Simulation summary

crystal; system; theory; remark; result
gaseous Zr(OMe)4(SMe2)⁻; doublet, anion of: (dimethyl sulfide)tetramethoxozirconium; ωB97X-D3(BJ); "more diffuse functions might bind the anion more; the ion is at best metastable"; "Zr partial atomic charge (Hirshfeld) 0.48 e; minimum q_Hirshfeld among the OMe ligands -0.39 e; highest Hirshfeld charge on a methoxy ligand -0.35 e; dimethyl sulfide ligand Hirshfeld charge 0.00 e; Hirshfeld spin population on the Zr atom 0.60; minimum Hirshfeld spin on an individual OCH₃ fragment 0.02"
gaseous ZrCl3(hmds)⁺; doublet, cation of: (bis(trimethylsilyl)amido)trichlorozirconium; ωB97X-D3(BJ); -; "Zr partial atomic charge (Hirshfeld) 0.70 e; Hirshfeld charge q(Cl) per atom -0.10 e; q_Hirsh(N(SiMe₃)₂) 0.60 e; Hirshfeld spin population on the Zr atom 0.03; Hirshfeld spin density on each chlorine atom 0.01; Hirshfeld spin population on the bis(trimethylsilyl)amido ligand 0.94"